Calculated properties

When the S_N–V_Ga complex in gallium nitride (spin magnetic moments of 2 and 1 μB in charge states 0 and -1, respectively) is calculated with HSE06 + one-dimensional multiphonon theory (remark: from an extrapolated curve; such values missed their lab check badly, and real capture can be far faster), the direct multiphonon capture cross-section at 300 K (electron capture at charge 0) is 1.8e-20 cm², the direct multiphonon capture cross-section at 150 K (electron capture at charge 0) is 5.4e-21 cm², the direct multiphonon capture cross-section at 450 K (electron capture at charge 0) is 7.6e-20 cm², the direct multiphonon capture coefficient at 300 K (electron capture at charge 0) is 4.8e-13 cm³/s and the activation energy of the capture cross-section near 300 K (electron capture at charge 0) is 0.08 eV.
We ran DFT (r2SCAN) on a Zn atom (neighbours O at 1.96, 2.04 and 2.35 Å; H at 1.60 Å; nearest metal Ga at 2.64 Å; 1.6 Å from the defect) at an O vacancy with one H 2.2 Å away (charge -1; as H on metal; the missing O was bonded to 1 Ga and 3 Zn; the metals nearest to the vacant site are Ga at 1.5 Å, Zn at 1.7 Å, Zn at 1.8 Å, Zn at 2.0 Å and Ga at 3.3 Å) in amorphous Ga-Zn oxide (Ga:Zn = 1:1) (remark: not checked against measurements; a learned potential made the glass; metals trap two of the electrons; without the cell's charged background, about 0.2 eV higher per unit of positive charge; with the core hole its sign may differ) and found that its initial-state Zn 1s binding-energy shift (relative to its element's mean in the defect-free film) is 1.19 eV and its initial-state Zn 1s binding-energy shift (relative to the same atom without the defect) is 0.86 eV.
When randomly placed Mg atoms on Ru sites in Ru (P63/mmc) (12.0 per 100 lattice sites) is calculated with DFT (PBEsol), the density of states at the Fermi level is 0.87 states/(eV atom).
When the reaction of Si(OH)3(OBF(OH)) with H2O2 in water to form BF(OH)(OOH) and Si(OH)4 (undissociated solutes at 1 mol L⁻¹ in pure water, no explicit solvent molecules) is calculated with ωB97M-V/C-PCM//B3LYP-D4 (remark: checked against only a few measurements), the Gibbs energy of reaction at 25 °C is 12.0 kJ/mol.
We ran r²SCAN ΔSCF on the F_C–Sc_Si complex in 4H-silicon carbide (4H polytype, charge +2, on the C site with 4 Si at 1.88 to 1.90 Å and the Si site with 4 C at 1.88 to 1.89 Å, atom: Sc with 3 C at 2.08 to 2.14 Å and 1 F at 2.09 Å, part of the defect) (remark: such values missed their lab check, which had only other elements) and found that its core-level Sc 2p binding-energy shift (relative to Sc on Si's site at charge -1) is 2.03 eV, its initial-state part of the Sc 2p shift (relative to Sc on Si's site at charge -1) is 2.11 eV and its final-state (screening) part of the Sc 2p shift (relative to Sc on Si's site at charge -1) is -0.08 eV.
We ran hybrid DFT (HSE06) on Y_Zr in monoclinic zirconia (charge +1, spin 1, about C1 symmetry, nucleus: Zr with 7 O at 2.09 to 2.17 Å, 2.17 Å from the atom with the most spin) (remark: a lower, rearranged state exists; the isotropic part is numerically unsure by about 3 MHz; the isotropic part lacks core polarization) and found that its principal ⁹¹Zr hyperfine value (smallest in size) is 12.5 MHz, its principal ⁹¹Zr hyperfine value (middle in size) is 12.8 MHz and its principal ⁹¹Zr hyperfine value (largest in size) is 13.3 MHz.
When the Sb recoil in antimony telluride (tetradymite-type host, struck atom bonded to 6 Te, 140-atom supercell, 0 K, lattice from r2SCAN+rVV10, kick about 3° from [11-20], 43° from a neighbour bond, straight-line path 0.2 Å from the Sb atom 4.3 Å ahead, one MD trajectory after a 7.57 eV recoil) is calculated with r²SCAN molecular dynamics, the distance of the struck atom from its site (at 8.04 fs) is 0.28 Å, the distance of the struck atom from its site (at 11.33 fs) is 0.39 Å, the distance of the struck atom from its site (at 18.04 fs) is 0.61 Å, the distance of the struck atom from its site (at 25.1 fs) is 0.83 Å, the distance of the struck atom from its site (at 36.98 fs) is 1.16 Å and the distance of the struck atom from its site (at 52.15 fs) is 1.48 Å.
When the reaction MoCp2Cl2* → MoCpCl2* + (Cp)* on Mo(110) precovered with 3.4 C2H5 per nm² (slab area 1.75 × 10⁻¹⁴ cm² per cell) is calculated with rev-vdW-DF2 (remark: this method missed its lab check on clean surfaces' barriers; the clean surface's value is doubtful; the clean surface was searched harder than the layer; only an estimate, as no saddle converged), the energy of the transition state less that on the clean surface, both relative to the gas is 1.69 eV.
We ran r²SCAN+rVV10 on a gain peak (mostly the O-H stretch of weakly hydrogen-bonded OH bonded to Si) in the infrared difference spectrum (after less before, reacting groups only, field normal to the surface, 20 cm-1 line width) of the step O-Ru(C5H5)(CO)2* + H2O → O-Ru(OH)(CO)2* + CpH (earlier: RuCpEt(CO)2 binds at O-H and loses Et as C2H6) on hydroxylated α-cristobalite SiO2(101) (single silanols, 4.9 OH/nm²) (computational cell 1.6 nm² in area) (remark: such values missed their lab check in r2SCAN+rVV10; the product may have lower forms) and found that its harmonic wavenumber is 3712 cm-1.
When the SiH2CH3 adsorbate on a tetragonal MoSi2(112) slab with Si termination and a pre-existing O adlayer of 12.1 atoms nm⁻² (slab area 1.24 × 10⁻¹⁴ cm² per cell) is calculated with RPBE//rev-vdW-DF2 (remark: the same calculation in rev-vdW-DF2 missed its lab check on clean surfaces; the surface itself rearranges; the layer has a lower arrangement that the search missed; may include a further rebuilding of the surface), the formation energy (against CH4(g), SiH4(g) and H2(g)) is 0.66 eV and the change in adsorption energy from the clean surface (positive if weaker) is 0.82 eV.
When a C vacancy with added 2 H near the interface of SiO2 on the polar faces of 4H-SiC (3.8 Å into the 4H-SiC from interface 1, the Si face, (0001), of 4H-SiC against SiO2) is calculated with hybrid DFT (HSE06) (remark: one site in one model), the net spin moment (charge state -1) is 1 μB and the largest Hirshfeld spin of one atom, on Si (charge state -1) is 0.17 μB.
When a shorted capacitor of polar (Pca21) Hf0.5Zr0.5O2 (111) between Ir(111) electrodes (6 cation planes thick, ordered alloy, fcc Ir strained to fit the film, abrupt single-domain model, polarization counted from cubic fluorite, with 1/2 O removed for each outermost cation at its top interface) is calculated with PBEsol on r²SCAN+rVV10 geometries (remark: not checked against measurements; such voltages were far off in lab checks, mostly with the wrong sign), the built-in voltage (top electron barrier minus bottom, at zero displacement field) is -0.17 V.